Ga4In3Sb7 (space group P1, #1), Sb_i⁰ defect, 28-atom cell, from the pure elements by rev-vdW-DF2 (remark: doubtful: it includes the strain energy of another functional's geometry) -> E_form 2.72 eV
LaK2RbI6 (space group R3, #146), La_K⁰ defect (site 2 of 2), 30-atom cell, from the pure elements by r2SCAN+D3(BJ)-ATM -> E_form 1.65 eV
SnInPd4Mn2 (space group R-3m, #166), Vac_In⁰ defect, 32-atom cell, from the pure elements by DFT (r2SCAN) (remark: doubtful: it includes the strain energy of another functional's geometry) -> E_form 2.10 eV
NbPd5Zn (space group P4/mmm), neutral Pd-on-Zn antisite, 28-atom cell, from the pure elements by hybrid DFT (HSE06) (remark: doubtful: it includes the strain energy of another functional's geometry) -> E_form 2.39 eV
Sc4AsBi3 (space group Cmmm, #65), Vac_Bi⁰ defect (site 2 of 2), 32-atom cell, from the pure elements by DFT (r2SCAN) -> E_form 2.74 eV
Pb4Mg3S7 (space group R-3m, #166), Vac_Mg⁰ defect (site 1 of 2), 42-atom cell, from the pure elements by DFT (r2SCAN) -> E_form 4.18 eV
Ga2AuLa (space group R-3m, #166), Ga_Au⁰ defect, 32-atom cell, from the pure elements by DFT (PBEsol) -> E_form 0.42 eV
Al5W2Ti (space group P4/mmm, #123), Al_Ti⁰ defect, 32-atom cell, from the pure elements by r2SCAN+SOC -> E_form 0.30 eV
In2Pd9Y (space group P4/mmm, #123), Y_In⁰ defect, 24-atom cell, from the pure elements by DFT (r2SCAN) -> E_form -1.67 eV
CmPd3 (space group Pm-3m), neutral Cm vacancy, 32-atom cell, Cm-rich by DFT (PBEsol) (remark: doubtful) -> E_form 5.81 eV
Mo2WNbSe8 (space group Imm2, #44), Vac_Se⁰ defect (site 4 of 4), 24-atom cell, from the pure elements by MACE-MPA-0 (machine-learned potential) (remark: doubtful: it includes the strain energy of another functional's geometry) -> E_form 2.58 eV
Sn3CaBa4O12 (space group Im-3m, #229), Vac_O⁰ defect (next to 1 Ca and 1 Sn), 40-atom cell, from the pure elements by DFT (r2SCAN) -> E_form -0.15 eV